Calculated properties

Within DFT (r2SCAN), HfV2N3 (Immm) (spin-restricted) is found to have a volume of 10 Å³/atom.

Within r2SCAN+U+rVV10, CsMoTcO7 (Pma2) is found to have a volume of 19 Å³/atom.

Within r2SCAN+rVV10, HfMo6S14I4Br2Cl6 (C2/m) is found to have a volume of 26 Å³/atom.

Ir3Sn12H (P1) (spin-restricted) was studied in DFT (r2SCAN), where its volume equals 22 Å³/atom.